Computed values

r2SCAN meta-GGA predicts that Ti$_3$Mo in #225 has a permittivity at 633 nm (ε1) of -0.56 and a permittivity at 633 nm (ε2) of 19.
r2SCAN meta-GGA predicts that LaGaAl in #187 has a mean interband ε2 from 800 to 2500 nm of 15.
r2SCAN meta-GGA predicts that BaLuAgSe$_2$S in #63 has a r2SCAN gap without the coupling of 1.67 eV.
r2SCAN+rVV10 gives CsCrP$_2$Se$_2$S$_5$ in #5 a mean electron effective mass of 4.30 m_e.
r2SCAN meta-GGA predicts that Ca$_2$Au$_3$Zn$_4$Sn in #115 has a volume of 20.5 Å³/atom.
r2SCAN meta-GGA predicts that WGeAs in #12 has an elastic constant (C11) of 383 GPa, an elastic constant (C12) of 81.7 GPa, an elastic constant (C13) of 76.9 GPa, an elastic constant (C22) of 246 GPa, an elastic constant (C23) of 115 GPa and an elastic constant (C33) of 315 GPa.
r2SCAN meta-GGA gives KPdF$_6$ in #166 a states at the Fermi level per eV per atom of its element (Pd 4d) of 1.35 and a states at the Fermi level per eV per atom of its element (F 2p) of 0.40.
r2SCAN meta-GGA predicts that LaMoN$_3$ in #161 has a mean electron effective mass of 0.82 m_e.
r2SCAN+rVV10 shifted to the HSE06 gap gives NpH$_3$CPO$_5$ in #2 a refractive index at 589 nm (at 12° from c) of 1.64, a refractive index at 589 nm (at 14° from b) of 1.66 and a refractive index at 589 nm (nearly perpendicular to the bc plane) of 1.75.
r2SCAN+rVV10 gives the 121Sb Mössbauer spectrum of CsLiSbCl6 in P312 an isomer shift against InSb (Sb) of -4.26 mm/s, a quadrupole coupling (Sb) of 0.16 mm/s, a field gradient Vzz (Sb) of -0.37 ×10²¹ V/m² and a field gradient's asymmetry (Sb) of 0.00.
r2SCAN meta-GGA predicts that Fe$_5$Al$_4$ in #139 has a wavelength (dip in reflectance) of 560 nm and a reflectance (dip in reflectance) of 49 %.
r2SCAN meta-GGA predicts that PuRu$_3$C in #221 has a field gradient Vzz (Ru) of -5.63 ×10²¹ V/m², a field gradient's asymmetry (Ru) of 0.02, a quadrupole coupling size (Ru) of 62.6 MHz, a highest NQR line (Ru) of 18.8 MHz and a field gradient Vzz (C) of -0.02 ×10²¹ V/m².